According to r2SCAN-D4/SMD//B3LYP-D4, the Si-N cleavage reaction in the SiN_x wet etch by aqueous H3PO4 (model cluster Si(NH2)2(OH)-NHSiH3) (3 further explicit waters, etchant at 1 mol/L, associative path) (remark: this method missed its lab check) has a Gibbs energy of the second transition state relative to the separated reactants (2 H transfers, 25 °C) of -45.1 kJ/mol, a Gibbs energy of the second intermediate relative to the separated reactants (adduct, 25 °C) of -65.1 kJ/mol and a Gibbs energy of the third transition state relative to the separated reactants (Si-O forms, 25 °C) of -22.6 kJ/mol.